Calculated properties

CCoPtY<sub>2</sub> in P4/mmm | PBEsol | elastic constant C33 393.1 GPa | elastic constant C44 37.96 GPa | Drude plasma energy (mean over directions) 5.016 eV | Drude plasma energy (in the basal plane) 3.959 eV | Drude plasma energy (along c) 6.643 eV | resistivity times mean free path, ρλ (mean over directions) 11.84 10⁻¹⁶ Ω m²